Formula & System & Method & Remark & Result \\
\hline
hydroxylated monoclinic HfO2(-111), with 2.3 terminal OH and 2.3 bridging OH per nm² & Cl atom (bonded to Mo; one of 2 alike) of intact adsorbed MoOCl4, coverage 0.76 per nm² & PBEsol ΔSCF on r2SCAN+rVV10 geometries & its lab check passed, but had no case like this; partly dissociated, with a bond stretched by over 18%; a bond of the surface opens; less sure, as electrons probably drifted into a level that the hole pulls down & Cl 2p3/2 binding energy (referenced to the vacuum level of the adsorbate-free surface, calibrated to one measured line) 203.60 eV \\
clean (111) surface of aluminum & Cl atom (bonded to Al of the surface; Cl-surface Al 2.18 Å) of the adsorbed product of the step MoO2Cl* → MoO2* + Cl* (earlier: MoO2Cl2 dissociates at its bond to Cl), coverage 0.91 per nm² & r2SCAN ΔSCF on r2SCAN+rVV10 geometries & its lab check passed, but had no case like this; the product may have lower forms & Fermi-referenced Cl 2p3/2 XPS binding energy calibrated to a single measured peak 198.08 eV \\
clean α-Al$_2$O$_3$(0001) surface & Cl atom (in Cl3Sn; bonded to Sn, and to Al of the surface; one of 3 alike) of reacted SnCl4 (split into Cl3Sn (on Al and O) and Cl (on Al)), coverage 0.73 per nm² & HSE06 ΔSCF on r2SCAN+rVV10 geometries & its lab check passed, but had no case like this; other products may be lower; less sure, as electrons probably drifted into a level that the hole pulls down & Cl 2p3/2 binding energy (referenced to the vacuum level of the adsorbate-free surface, calibrated to one measured line) 205.80 eV \\
(101)-oriented α-cristobalite SiO$_2$ with a single-silanol surface concentration of 4.9 × 10¹⁴ cm⁻² & Cl atom (in CH3Cl3Ta; bonded to Ta; accepting an H bond from O; one of 3 alike) of the adsorbed product of the step O-TaCl4* + AlMe3 → O-TaMeCl3* + AlMe2Cl (earlier: TaCl5 binds at O-H and loses Cl as HCl), coverage 0.61 per nm² & HSE06 ΔSCF on r2SCAN+rVV10 geometries & its lab check passed, but had no case like this; the product may have lower forms & Cl 2p3/2 binding energy (referenced to the vacuum level of the adsorbate-free surface, calibrated to one measured line) 205.00 eV \\
Ru(0001)-p(2×2)-O (θ = 1/4, hcp sites) & Cl atom (bonded to Si, and to Ru of the surface) of intact adsorbed SiMe3Cl, coverage 0.99 per nm² & r2SCAN ΔSCF on r2SCAN+rVV10 geometries & its lab check passed, but had no case like this; at best metastable, as a reacted form is lower & Fermi-referenced Cl 2p3/2 XPS binding energy calibrated to a single measured peak 199.59 eV \\
p(2×2)-O/Ir(111) (0.25 ML, fcc hollow) & Cl atom (in Cl5W; bonded to W; Cl-W 2.25 Å; one of 2 alike) of reacted WCl6 (split into Cl5W (on Ir and O) and Cl (on Ir)), coverage 0.98 per nm² & r2SCAN ΔSCF on r2SCAN+rVV10 geometries & its lab check passed, but had no case like this; other products may be lower & Fermi-referenced Cl 2p3/2 XPS binding energy calibrated to a single measured peak 197.99 eV \\
pristine p(2×2)-reconstructed Si(100) with buckled dimers & Cl atom (in Cl2MoO; bonded to Mo; Cl-Mo 2.32 Å) of reacted MoOCl4 (split into Cl2MoO (on Si) and 2 × Cl (on Si)), coverage 0.85 per nm² & HSE06 ΔSCF on r2SCAN+rVV10 geometries & its lab check passed, but had no case like this; other products may be lower; less sure, as electrons probably drifted into a level that the hole pulls down & Cl 2p3/2 binding energy (referenced to the vacuum level of the adsorbate-free surface, calibrated to one measured line) 204.20 eV \\
bare Mo(110) & Cl atom (bonded to 3 Mo of the surface; one of 4 alike) of reacted WCl5 (split into ClW (on Mo) and 4 × Cl (on Mo)), coverage 0.89 per nm² & r2SCAN ΔSCF on r2SCAN+rVV10 geometries & its lab check passed, but had no case like this; other products may be lower & Fermi-referenced Cl 2p3/2 XPS binding energy calibrated to a single measured peak 199.36 eV \\
bare AlN(10-10) & Cl atom (bonded to Al, and to Al of the surface; one of 2 alike) of intact adsorbed AlCl3, coverage 1.08 per nm² & HSE06 ΔSCF on r2SCAN+rVV10 geometries & its lab check passed, but had no case like this; at best metastable, as a reacted form is lower & Cl 2p3/2 binding energy (referenced to the vacuum level of the adsorbate-free surface, calibrated to one measured line) 204.23 eV \\
clean amorphous InGaZnO$_4$ surface & Cl atom (bonded to Ga of the surface) of reacted SiH2Cl2 (split into ClH2Si (on O and Zn) and Cl (on Ga)), coverage 0.86 per nm² & HSE06 ΔSCF on r2SCAN+rVV10 geometries & its lab check passed, but had no case like this; one small patch, and a learned potential made the glass; other products may be lower & Cl 2p3/2 binding energy (referenced to the vacuum level of the adsorbate-free surface, calibrated to one measured line) 204.78 eV \\
amorphous Si$_3$N$_4$ slab terminated by NH$_2$ (4.3 nm⁻²) and NH (4.3 nm⁻²) & Cl atom (bonded to Si; accepting an H bond from N; Cl-Si 2.21 Å) of intact adsorbed SiHCl3, coverage 0.86 per nm² & HSE06 ΔSCF on r2SCAN+rVV10 geometries & its lab check passed, but had no case like this; one small patch, and a learned potential made the glass; the surface is metastable, as it has a lower form & Cl 2p3/2 binding energy (referenced to the vacuum level of the adsorbate-free surface, calibrated to one measured line) 202.72 eV \\
clean (111) surface of copper & Cl atom (bonded to Hf, and to Cu of the surface; one of 3 alike) of intact adsorbed HfCl4, coverage 1.14 per nm² & RPBE ΔSCF on r2SCAN+rVV10 geometries & its lab check passed, but had no case like this & Fermi-referenced Cl 2p3/2 XPS binding energy calibrated to a single measured peak 198.54 eV \\
bare Co(0001) & Cl atom (bonded to 3 Co of the surface; one of 2 alike) of reacted AlCl3 (split into AlCl (on Co) and 2 × Cl (on Co)), coverage 1.19 per nm² & r2SCAN ΔSCF on r2SCAN+rVV10 geometries & its lab check passed, but had no case like this; other products may be lower & Fermi-referenced Cl 2p3/2 XPS binding energy calibrated to a single measured peak 198.66 eV \\
unfunctionalized (10$\bar{1}$0) face of ZnO in the wurtzite structure & Cl atom (in ClMoO2; bonded to Mo, and to Zn of the surface) of the adsorbed product of the step MoO2Cl2 → MoO2Cl* + Cl*, coverage 0.75 per nm² & r2SCAN ΔSCF on r2SCAN+rVV10 geometries & its lab check passed, but had no case like this; the product may have lower forms & Cl 2p3/2 binding energy (referenced to the vacuum level of the adsorbate-free surface, calibrated to one measured line) 204.31 eV \\
clean RuAl(110) surface & Cl atom (in ClGa; bonded to Ga) of reacted GaCl3 (split into ClGa (on Ru) and 2 × Cl (on Al and Ru)), coverage 1.00 per nm² & PBEsol ΔSCF on r2SCAN+rVV10 geometries & its lab check passed, but had no case like this; other products may be lower; a charge-transfer final state, so the main line may lie higher & Fermi-referenced Cl 2p3/2 XPS binding energy calibrated to a single measured peak 198.38 eV \\
clean monoclinic ZrO$_2$($\bar{1}$11) slab & Cl atom (in Cl2Hf; bonded to Hf, and to Zr of the surface) of the adsorbed product of the step HfCl3* → HfCl2* + Cl* (earlier: HfCl4 dissociates at its bond to Cl), coverage 0.75 per nm² & PBEsol ΔSCF on r2SCAN+rVV10 geometries & its lab check passed, but had no case like this; the product may have lower forms & Cl 2p3/2 binding energy (referenced to the vacuum level of the adsorbate-free surface, calibrated to one measured line) 204.01 eV \\
pristine (010) facet of Pnma NiSi (smallest lattice constant b) & Cl atom (in Cl3OW; bonded to W, and to Ni of the surface; one of 2 alike) of reacted WOCl4 (split into Cl3OW (on Ni and Si) and Cl (on Si)), coverage 0.89 per nm² & PBEsol ΔSCF on r2SCAN+rVV10 geometries & its lab check passed, but had no case like this; the thin slab distorts; the surface is metastable, as it has a lower form; other products may be lower & Fermi-referenced Cl 2p3/2 XPS binding energy calibrated to a single measured peak 198.51 eV \\